| Formula | System | Method | Remark | Result |
|---|---|---|---|---|
| Cl_O-doped Zn2SnO4 (P4122) at 6.25% site fraction, 3.1×10²¹ Cl/cm³ | periodic array of neutral dopants, site beside 3 Zn and 1 Sn, at the undoped r2SCAN lattice, no spin-orbit coupling | r²SCAN | not checked against measurements | penetration of the Fermi level into the conduction band of the impurity-free host with as many electrons in a uniform positive background 1.935 eV |
| InGaZnO4 (R3m) with [Ta_Zn] = 7.7×10²⁰ cm⁻³ (6.25% of all Zn sites) | crystalline, separate Ga and Zn layers, periodic dopants (q = 0, site sym. m), undoped r2SCAN cell, w/o SOC | LAK on r2SCAN geometries | not checked against measurements | penetration of the Fermi level into the conduction band of the impurity-free host with as many electrons in a uniform positive background 1.708 eV |
| substitutionally F-doped MgZnO2 (Pmc21, 3.12% of O sites, 1.3×10²¹ cm⁻³) | ordered alloy, periodic array of neutral dopants, site beside 2 Mg and 2 Zn, at the undoped r2SCAN lattice, site symmetry m, no spin-orbit coupling | r²SCAN | not checked against measurements; another form is close in energy, and other methods may prefer it | rigid-band EF − E_CBM of the pure host at equal electron concentration 1.096 eV; DOS(EF) of the pristine host under equivalent rigid-band electron doping 2.3e+21 per eV per cm³ |
| ZnO (P63mc) with Bi on 2.78% of the Zn sites (1.2×10²¹ cm⁻³) | periodic array of neutral dopants, at the undoped r2SCAN lattice, no spin-orbit coupling | TASK on r2SCAN geometries | not checked against measurements | rigid-band EF − E_CBM of the pure host at equal electron concentration 1.139 eV; DOS(EF) of the pristine host under equivalent rigid-band electron doping 2e+21 per eV per cm³ |